{"formula": "YCl2(NCO)(g) dissociating to YCl2(g) and NCO(g)", "xc": "B2GP-PLYP-D3(BJ)//ωB97X-D3(BJ)", "remark": "not checked against measurements", "dissociation energy at 0 K [eV]": 5.38}